Calculations on CH3CH2CH2CH(ads) on Ir(100) with rev-vdW-DF2 yield a nearest surface Ir distance from adsorbate C of 2.09 angstrom and a length of the longest C-C bond within the adsorbed species of 1.54 angstrom. With r²SCAN+rVV10, we obtain for an otherwise bare IrO2(110) surface with adsorbed acetylacetone enol (non-dissociative adsorption, θ = 0.83 nm⁻²) (remark: the thin slab distorts; at best metastable, as a reacted form is lower in r2SCAN+rVV10) a minimum C-Ir distance between adsorbate C and surface Ir of 2.08 angstrom, a minimum O-Ir distance between adsorbate O and surface Ir of 2.05 angstrom, a minimum C-O distance between adsorbate C and surface O of 1.46 angstrom and a shortest hydrogen bond (O-H···O), adsorbate H to acceptor of 1.77 angstrom.